A Ga atom (bonded to 4 O at 1.83 to 1.90 Å) in amorphous InGaZnO₄ (quenched structure 2, no defects) was studied in r2SCAN meta-GGA (remark: such values missed their lab check; a learned potential made the glass), where its C_Q(⁷¹Ga) equals -16.5 MHz and its electric-field-gradient (EFG) asymmetry η equals 0.68.
A Ga atom (bonded to 5 O; 2.91 Å from the defect) (the lower in coupling of 2 such) at an O vacancy holding two H (charge 0; as two H on metals; the missing O was bonded to 3 Ga; nearest metals Ga at 1.6 Å, Ga at 1.8 Å, Ga at 2.7 Å, Ga at 2.8 Å and Ga at 3.4 Å) in amorphous Ga₂O₃ was studied in LAK on r2SCAN geometries (remark: such values missed their lab check; a learned potential made the glass), where its C_Q(⁷¹Ga) equals -12.7 MHz.
Within HSE06 on r2SCAN geometries, a Ga atom (bonded to 4 O; 3.89 Å from the defect) at interstitial H (charge -1; as a hydroxyl; nearest metals Zn at 2.5 Å, In at 2.7 Å, Ga at 2.8 Å, In at 2.8 Å and In at 3.0 Å) in amorphous 1:3:2 indium-gallium-zinc oxide (remark: such values missed their lab check; a learned potential made the glass; metals trap two of the electrons, and in HSE06 such forms are almost never as stable as charge +1; includes a lasting rearrangement of the glass) is found to have a C_Q(⁷¹Ga) of -14.9 MHz.